Q: What does DFT (PBEsol) give for the monoclinic Fr2Na3Br5(010) surface (C2/m) (film 9.3 angstroms in thickness)?
A: The surface energy σ is 0.2 J/m^2.